Simulation summary

Al2AsSb [P3m1] by GGA-PBEsol → unit-cell edge length a 4.179 Å, unit-cell edge length c 6.883 Å
In2Al3As5 [C2] by GGA-PBEsol (remark: doubtful) → unit-cell edge length a 13.03 Å